DFT results

We ran GGA-PBEsol on the band of the rock of CH3 bonded to Si (mixed with the antisymmetric Si-C stretch of CH3 bonded to Si; the 2nd highest in wavenumber of 3 such; 2 modes per cell) at the reacting site after the step O-H* + SiMe3(NMe2) → O-SiMe3* + HNMe2 on α-quartz SiO2(0001) surface with 9.7 geminal silanols/nm² (cell area 1.4 nm²) (remark: not checked against measurements; the product may have lower forms) and found that its infrared intensity (per cell, field normal to the surface) is 2.6 km/mol.